Computed values

CsSbF4 (C2) / DFT-PBEsol / calculated lowest direct band-gap energy E_dir 4.293 eV
CS2 (P42/mnm) / r2SCAN+D4 / calculated lowest direct band-gap energy E_dir 3.201 eV
K2Sb2TeSe3 (P1) / DFT-r2SCAN / calculated lowest direct band-gap energy E_dir 1.436 eV
ZnMg2BN3 (P63/mmc), (0001) plane strained biaxially by -0.75% / DFT-PBEsol / calculated lowest direct band-gap energy E_dir 0.898 eV
SbAs3Te6 (P21/m) / optPBE-vdW / calculated lowest direct band-gap energy E_dir 0.503 eV
ordered CdSe0.5Te0.5 (P3m1) / DFT-HSE06 / calculated lowest direct band-gap energy E_dir 1.043 eV
BaLaZnNbO6 (P1), -1% uniaxial strain along [001] / DFT-HSE06 / calculated lowest direct band-gap energy E_dir 4.891 eV
Sn7S5SeTe (R3m), lattice parameters set to Pb7S5SeTe values / DFT-HSE06 / calculated lowest direct band-gap energy E_dir 0.537 eV
Al2GaScN4 (Cmmm), at a pressure of 6 GPa / r2SCAN50 / calculated lowest direct band-gap energy E_dir 6.661 eV
Li2BaO2 (I41/amd) / DFT-HSE06 / calculated lowest direct band-gap energy E_dir 4.224 eV
body-centered cubic Ar / DD-r2SCANH / calculated lowest direct band-gap energy E_dir 14.46 eV; vs measured: Ar (fcc, Fm-3m): band gap = 14.2 eV
α-CO, at a pressure of 0.5 GPa / HSE06+D3 / calculated lowest direct band-gap energy E_dir 7.860 eV
hexachlorobenzene (C6Cl6) / B3PW91 / calculated lowest direct band-gap energy E_dir 5.032 eV
tetragonal MoBaO4, (001) plane strained biaxially by -1.5% / DFT-HSE06 / calculated lowest direct band-gap energy E_dir 5.751 eV / strain energy 2.845 meV atom⁻¹ / mean in-plane stress (negative in compression) -1.664 GPa; vs measured: unstrained MoBaO4 (scheelite, I41/a): optical gap = 4.5 eV (powder, ball-milled 5 h at 500 rpm, crystallite size 24 nm, UV-Vis absorption)
KBrF6 (R-3m) / DFT (LDA) / calculated lowest direct band-gap energy E_dir 3.782 eV
Pb3Cd3S2Se4 (P3m1) / DFT (LDA) / calculated lowest direct band-gap energy E_dir 1.062 eV